First-principles data

Within DFT (r2SCAN), Ni on Al's site at the threading mixed (a+c) dislocation in AlN (space group P6_3mc, No. 186) (1/3⟨11-23⟩(1-100) slip system, dislocation line along [0001], lowest-energy core configuration found, 1 defect per 10.0 Å of dislocation length) is found to have a shortest bond length of Ni at the dislocation core in the -1 charge state of 1.89 Å, a net atomic charge of Ni at the dislocation core from Löwdin population analysis, charge state -1 of 1.12 e, a Hirshfeld-projected atomic moment of nickel at the dislocation core for defect charge -1 of 1.38 μB, a core-centre distance of the minimum-energy site, charge -1 of 4.3 Å and a Voronoi excess volume, before segregation, of its most favourable core site at charge -1 of 6.3 %. an extra Ni atom in amorphous silicon oxycarbide with 9% C and no H (charge +1, mean over cells' lowest sites) was studied in DFT (r2SCAN) (remark: this method missed its lab check; the glass is a bond-switching model), where its nearest-neighbor distance of Ni equals 1.93 Å.